Simulation summary

Q: What does DFT-r2SCAN give for SrCu2GeS4 (I-42m)?
A: The formation enthalpy is -0.90 eV/atom.

Task: estimate the DFT-r2SCAN result for Ca8AuGa2 (C2/m).
Answer: formation enthalpy -0.39 eV/atom

Q: What does r2SCAN+rVV10 give for SrEuMnSe$_{3}$ (Cmcm)?
A: The formation enthalpy is -1.82 eV/atom.

Q: What does r2SCAN+rVV10 give for Na$_{5}$InCl$_{6}$ (C2/m)?
A: The formation enthalpy is -1.92 eV/atom.

Task: estimate the DFT-r2SCAN result for Sr7Au5 (C2/m).
Answer: formation enthalpy -0.68 eV/atom

Task: estimate the DFT-r2SCAN result for Ag$_{2}$Au$_{3}$Sn (Cmmm).
Answer: formation enthalpy -0.04 eV/atom

Task: estimate the DFT-r2SCAN result for Sc$_{4}$BCl$_{6}$ (Pbam).
Answer: formation enthalpy -2.04 eV/atom

Q: What does DFT-r2SCAN give for LiBa$_{4}$Y$_{2}$Cu$_{5}$O$_{14}$ (Fmm2)?
A: The formation enthalpy is -2.13 eV/atom.

Q: What does DFT-r2SCAN give for VMnSb (F$\bar{4}$3m)?
A: The formation enthalpy is -0.20 eV/atom.

Q: What does r2SCAN+rVV10 give for C$_{3}$H$_{10}$NO$_{3}$P (P2$_{1}$)?
A: The formation enthalpy is -0.70 eV/atom.

Q: What does DFT-r2SCAN give for Pd$_{3}$Sn$_{2}$P (Cmc2$_{1}$)?
A: The formation enthalpy is -0.47 eV/atom.

Task: estimate the r2SCAN+rVV10 result for Ba$_{6}$RhS$_{2}$I$_{3}$ (C2/m).
Answer: formation enthalpy -1.69 eV/atom

Q: What does DFT-r2SCAN give for Mg$_{3}$Rh$_{2}$CuIn$_{3}$ (P$\bar{6}$2m)?
A: The formation enthalpy is -0.31 eV/atom.

Q: What does r2SCAN+rVV10 give for rock salt NdSe?
A: The formation enthalpy is -2.14 eV/atom.
Experimentally, NdSe (Fm-3m) has a formation enthalpy of -409.9 kJ/mol (298 K).

Task: estimate the DFT-r2SCAN result for WIr$_{2}$ (Pnma).
Answer: formation enthalpy -0.37 eV/atom

Q: What does DFT-r2SCAN give for TiTaCu$_{2}$Ge$_{4}$ (P4mm)?
A: The formation enthalpy is -0.27 eV/atom.